Computed values

Sr2AlGeAs (P21/m) was studied in HSEsol, where its theoretical VBM–CBM gap equals 0.57 eV.
Within PBEsol+D3(BJ), BaSrGeAs2 (P21) is found to have a theoretical VBM–CBM gap of 0.56 eV.
Within DFT-HSE06, the (10-10) surface of Hf3Co2Au3 (P-62m) (12.0 Å film) is found to have a theoretical VBM–CBM gap of 0.00 eV.
Within HSE12, a (010) film of NbPd2 (about 10 Å thick, with Pt for the outermost Pd) is found to have a theoretical VBM–CBM gap of 0.00 eV.